Calculated properties

r²SCAN run on Ti-Pd-Cu compound TiPd3Cu2 [P-3m1], (0001) slab, slab: large finished: meta-GGA (r2SCAN) adsorption energy for *O = 0.20 eV, r²SCAN adsorption energy of CO = -1.27 eV, difference in adsorption energy (O minus CO) at the r2SCAN level = 1.47 eV
r²SCAN run on copper tantalum oxide CuTaO3 [R-3], (0001) slab finished: valence band maximum below the vacuum level = 4.8 eV
r²SCAN run on lead gadolinium indium oxide PbGd12In3O24 [R-3] (remark: the magnetic order is undecided) finished: maximum local magnetic moment = 6.85 μB, net magnetization = 0.02 T, magnetic energy difference ΔE = E_other − EFM (lowest-energy other order) = -6 meV per magnetic atom
r²SCAN run on La3YTi2O10 [Pm] finished: shear modulus = 55 GPa, Young's modulus = 144 GPa